1. SnSe₂ [I4̄2d], at a temperature of 300 K: r²SCAN+rVV10 lattice thermal conductivity within one 100 nm grain (a) 0.87 W/(m K), lattice thermal conductivity within one 100 nm grain (b) 0.87 W/(m K), lattice thermal conductivity within one 100 nm grain (c) 1.5 W/(m K)
2. BaSr2CaTe4 [P2/m], at 300 K: r²SCAN+rVV10 lattice thermal conductivity within one 100 nm grain (a) 2.9 W/(m K), lattice thermal conductivity within one 100 nm grain (b) 3.2 W/(m K), lattice thermal conductivity within one 100 nm grain (c) 2.9 W/(m K)
3. Lu₂Si₂O₇ [P2₁/c], at a temperature of 600 K: r²SCAN lattice thermal conductivity within one 100 nm grain (a) 2.5 W/(m K), lattice thermal conductivity within one 100 nm grain (b) 2.3 W/(m K), lattice thermal conductivity within one 100 nm grain (c) 2.6 W/(m K)
4. ST12 Ge, at a temperature of 600 K: r²SCAN lattice thermal conductivity within one 100 nm grain (a) 4.0 W/(m K), lattice thermal conductivity within one 100 nm grain (b) 4.0 W/(m K), lattice thermal conductivity within one 100 nm grain (c) 2.6 W/(m K)
5. Ca₃Bi₂ [P3̄m1], at a temperature of 600 K: r²SCAN+rVV10 lattice thermal conductivity within one 100 nm grain (a) 0.70 W/(m K), lattice thermal conductivity within one 100 nm grain (b) 0.70 W/(m K), lattice thermal conductivity within one 100 nm grain (c) 0.89 W/(m K)
6. BaIn₂As₂ [P2/m], at a temperature of 600 K: r²SCAN+rVV10 lattice thermal conductivity within one 100 nm grain (a) 0.97 W/(m K), lattice thermal conductivity within one 100 nm grain (b) 1.4 W/(m K), lattice thermal conductivity within one 100 nm grain (c) 0.89 W/(m K)
7. Sr₃Ga₄O₉ [P1̄], at a temperature of 600 K: r²SCAN lattice thermal conductivity within one 100 nm grain (a) 1.1 W/(m K), lattice thermal conductivity within one 100 nm grain (b) 1.3 W/(m K), lattice thermal conductivity within one 100 nm grain (c) 1.3 W/(m K)
8. Sn2Se3 [Cc], at 300 K: r²SCAN+rVV10 lattice thermal conductivity within one 100 nm grain (a) 0.55 W/(m K), lattice thermal conductivity within one 100 nm grain (b) 0.33 W/(m K), lattice thermal conductivity within one 100 nm grain (c) 0.75 W/(m K)
9. LiSbF₆ [R3̄], at a temperature of 300 K: r²SCAN lattice thermal conductivity within one 100 nm grain (a) 1.6 W/(m K), lattice thermal conductivity within one 100 nm grain (b) 1.6 W/(m K), lattice thermal conductivity within one 100 nm grain (c) 1.7 W/(m K)
10. Sr2SnSbAs [P21/m], at 300 K: r²SCAN+rVV10 lattice thermal conductivity within one 100 nm grain (a) 0.98 W/(m K), lattice thermal conductivity within one 100 nm grain (b) 1.8 W/(m K), lattice thermal conductivity within one 100 nm grain (c) 1.0 W/(m K)
11. ZnIn₂TeSe₃ [P1], at a temperature of 600 K: r²SCAN+rVV10 lattice thermal conductivity within one 100 nm grain (a) 1.4 W/(m K), lattice thermal conductivity within one 100 nm grain (b) 1.5 W/(m K), lattice thermal conductivity within one 100 nm grain (c) 1.7 W/(m K)
12. CaMg₂BiAs [P3m1], at a temperature of 600 K: r²SCAN+rVV10 lattice thermal conductivity within one 100 nm grain (a) 1.4 W/(m K), lattice thermal conductivity within one 100 nm grain (b) 1.4 W/(m K), lattice thermal conductivity within one 100 nm grain (c) 1.0 W/(m K)
13. Sn₂WO₅ [P2₁/c], at a temperature of 300 K: r²SCAN+rVV10 lattice thermal conductivity within one 100 nm grain (a) 1.1 W/(m K), lattice thermal conductivity within one 100 nm grain (b) 0.48 W/(m K), lattice thermal conductivity within one 100 nm grain (c) 1.4 W/(m K)
14. SrCa3Se4 [Cmmm], at 600 K: r²SCAN+rVV10 lattice thermal conductivity within one 100 nm grain (a) 3.2 W/(m K), lattice thermal conductivity within one 100 nm grain (b) 2.8 W/(m K), lattice thermal conductivity within one 100 nm grain (c) 3.4 W/(m K)
15. Zn₂GeS₄ [I4̄2m], at a temperature of 600 K: r²SCAN lattice thermal conductivity within one 100 nm grain (a) 2.6 W/(m K), lattice thermal conductivity within one 100 nm grain (b) 2.6 W/(m K), lattice thermal conductivity within one 100 nm grain (c) 4.4 W/(m K)
16. TlBiS₂ [R3̄m], at a temperature of 300 K: r²SCAN+rVV10 lattice thermal conductivity within one 100 nm grain (a) 1.2 W/(m K), lattice thermal conductivity within one 100 nm grain (b) 1.2 W/(m K), lattice thermal conductivity within one 100 nm grain (c) 0.84 W/(m K)
17. Ba₃MoO₆ [R3̄], at a temperature of 300 K: r²SCAN lattice thermal conductivity within one 100 nm grain (a) 1.9 W/(m K), lattice thermal conductivity within one 100 nm grain (b) 1.9 W/(m K), lattice thermal conductivity within one 100 nm grain (c) 1.7 W/(m K)
18. Zn₂GaPN₄ [I4̄], at a temperature of 600 K: r²SCAN lattice thermal conductivity within one 100 nm grain (a) 8.8 W/(m K), lattice thermal conductivity within one 100 nm grain (b) 8.8 W/(m K), lattice thermal conductivity within one 100 nm grain (c) 8.2 W/(m K)
19. Cu₄TiTe₄ [I4̄2m], at a temperature of 600 K: r²SCAN lattice thermal conductivity within one 100 nm grain (a) 1.2 W/(m K), lattice thermal conductivity within one 100 nm grain (b) 1.2 W/(m K), lattice thermal conductivity within one 100 nm grain (c) 1.1 W/(m K)
20. ordered CdTe₀.₅S₀.₅ [R3m], at a temperature of 300 K: r²SCAN+rVV10 lattice thermal conductivity within one 100 nm grain (a) 2.4 W/(m K), lattice thermal conductivity within one 100 nm grain (b) 2.4 W/(m K), lattice thermal conductivity within one 100 nm grain (c) 1.7 W/(m K)
21. ordered BaSe₀.₂₅S₀.₇₅ [Cmmm], at a temperature of 600 K: r²SCAN+rVV10 lattice thermal conductivity within one 100 nm grain (a) 1.7 W/(m K), lattice thermal conductivity within one 100 nm grain (b) 1.6 W/(m K), lattice thermal conductivity within one 100 nm grain (c) 1.8 W/(m K)
22. Cs₂Sn(IO₃)₆ [R3̄], at a temperature of 300 K: r²SCAN lattice thermal conductivity within one 100 nm grain (a) 0.85 W/(m K), lattice thermal conductivity within one 100 nm grain (b) 0.85 W/(m K), lattice thermal conductivity within one 100 nm grain (c) 0.95 W/(m K)
23. CoSbS₃ [Pnma], at a temperature of 600 K: r²SCAN lattice thermal conductivity within one 100 nm grain (a) 0.73 W/(m K), lattice thermal conductivity within one 100 nm grain (b) 3.4 W/(m K), lattice thermal conductivity within one 100 nm grain (c) 0.53 W/(m K)
24. AgCu₂TaSe₄ [P4̄2m], at a temperature of 300 K: r²SCAN+rVV10 lattice thermal conductivity within one 100 nm grain (a) 2.3 W/(m K), lattice thermal conductivity within one 100 nm grain (b) 2.3 W/(m K), lattice thermal conductivity within one 100 nm grain (c) 1.5 W/(m K)